## m-HfO$_2$, Cu interstitial neighboring a Si atom occupying a Hf lattice site, charge +2, spin 1/2, about C1 symmetry, nucleus: Hf with 7 O at 2.04 to 2.26 Å, 3.97 Å from the atom with the most spin
HSE results
remark: hardly checked against measurements for such a metal; the isotropic part lacks core polarization
isotropic ¹⁷⁷Hf hyperfine coupling a: 2.72 MHz
axial ¹⁷⁷Hf hyperfine coupling b (A∥ = a + 2b): 0.77 MHz

## ZrHfO$_4$ (Pc, monoclinic), Mn atom occupying a Hf lattice site, polar orthorhombic phase, Hf and Zr in alternate (001) planes, charge -1, spin 2, about C1 symmetry, nucleus: Hf with 7 O at 2.04 to 2.28 Å, 3.69 Å from the atom with the most spin, mean of 2 alike
r²SCAN on HSE06 geometries results
remark: hardly checked against measurements for such a metal; the isotropic part lacks core polarization
isotropic ¹⁷⁷Hf hyperfine coupling a: 0.66 MHz
axial ¹⁷⁷Hf hyperfine coupling b (A∥ = a + 2b): 0.12 MHz

## zircon-type HfSiO$_4$, vacancy on the O sublattice neighboring a F atom occupying an O lattice site, charge 0, spin 1/2, about Cs symmetry, nucleus: Hf with 1 F at 2.06 Å and 7 O at 2.07 to 2.29 Å, 4.36 Å from the atom with the most spin
DD-PBE0 on HSE06 geometries results
remark: hardly checked against measurements for such a metal; this charge is never the stable one; the orbital term is left out, and may be large; the isotropic part lacks core polarization
isotropic ¹⁷⁷Hf hyperfine coupling a: 17.7 MHz
axial ¹⁷⁷Hf hyperfine coupling b (A∥ = a + 2b): 1.08 MHz

## low quartz (SiO$_2$), Sn atom occupying a Si lattice site neighboring a Hf atom occupying a Si lattice site, charge -1, spin 1/2, about C1 symmetry, nucleus: Hf with 4 O at 1.87 to 1.94 Å, part of the defect, 3.49 Å from the atom with the most spin
DD-PBE0 on HSE06 geometries results
remark: a lower, rearranged state exists; the isotropic part lacks core polarization
isotropic ¹⁷⁷Hf hyperfine coupling a: 5.87 MHz
axial ¹⁷⁷Hf hyperfine coupling b (A∥ = a + 2b): 0.19 MHz